Task: estimate the HSE06@PBE result for SnGe2SiO8 (C2/m) (-0.5% biaxial strain in the (001) plane).
Answer: theoretical minimum direct energy gap 3.921 eV

Task: estimate the RPBE result for NaAg2PS4 (I-42m).
Answer: average electron effective mass 0.30 m₀

Q: What does PBEsol give for PbSnSeTe (P4/mmm) (-1.5% biaxial strain in the (001) plane)?
A: The theoretical band gap is 0.0 eV.

Q: What does PBEsol give for CaZn$_2$P$_2$ (P$\bar{3}$m1) (-3% biaxial strain in the (10-10) plane)?
A: The theoretical minimum direct energy gap is 0.833 eV.

Task: estimate the SevenNet-0 (machine-learned potential) result for SnZn$_4$O$_5$ (R3m).
Answer: elastic stiffness c11 110.4 GPa, elastic stiffness c12 111.8 GPa, elastic stiffness c13 60.37 GPa, elastic stiffness c33 177.4 GPa and elastic stiffness c44 -66.61 GPa

Task: estimate the PBEsol result for Sn5C4Ge (Imm2).
Answer: volume 18 Å^3/atom

Q: What does PBE give for In$_2$Al$_3$PAs$_4$ (Cm)?
A: The average electron effective mass is 0.07 m₀.

Q: What does r2SCAN+rVV10 give for Pt2SSe3 (Pm)?
A: The near-Fermi-level density of states (DOS, window half-width ≈ 0.4 eV) is 0.184 states/eV per atom.